Simulation summary

Sc2GaZr3N6 (C2/m)
functional: MACE-MPA-0 (machine-learned potential)
aggregate shear-wave velocity VS: 4.612 km/s
Debye temperature from elastic constants: 672.9 K

Cu4SiGeSe6 (Cm)
functional: DFT-PBEsol
aggregate shear-wave velocity VS: 2.259 km/s
Debye temperature from elastic constants: 274.3 K

Cs2Sb2OTe3 (P1)
functional: DFT-PBEsol
aggregate shear-wave velocity VS: 0.970 km/s
Debye temperature from elastic constants: 96.21 K

Mg2ZrS3O (Cm)
functional: DFT-PBEsol
aggregate shear-wave velocity VS: 2.658 km/s
Debye temperature from elastic constants: 317.5 K

Mo4Sn3PbO16 (R3)
functional: PET-OMAD-S (machine-learned potential)
aggregate shear-wave velocity VS: 1.750 km/s
Debye temperature from elastic constants: 227.2 K

MgZnSn2O6 (magnesium zinc tin oxide) (Imm2)
functional: B3LYP
aggregate shear-wave velocity VS: 2.629 km/s
Debye temperature from elastic constants: 341.2 K

Lu2HfZrN2O4 (C2)
functional: DFT-PBEsol
aggregate shear-wave velocity VS: 3.030 km/s
Debye temperature from elastic constants: 431.0 K

MoCoNi2Al2 (I4/mmm)
functional: SevenNet-l3i5 (machine-learned potential)
aggregate shear-wave velocity VS: 2.991 km/s
Debye temperature from elastic constants: 430.9 K

Sc3In2N5 (Immm)
functional: DFT-r2SCAN
aggregate shear-wave velocity VS: 4.594 km/s
Debye temperature from elastic constants: 663.1 K

Cs6H4IBr (C2/m)
functional: MACE-MPA-0 (machine-learned potential)
aggregate shear-wave velocity VS: 1.335 km/s
Debye temperature from elastic constants: 130.8 K

YTiNO2 (I2_12_12_1)
functional: DFT-PBEsol
aggregate shear-wave velocity VS: 4.305 km/s
Debye temperature from elastic constants: 636.7 K

Cd4MgBeS2Se4 (Cm)
functional: PET-OMat-S (machine-learned potential)
aggregate shear-wave velocity VS: 1.984 km/s
Debye temperature from elastic constants: 224.2 K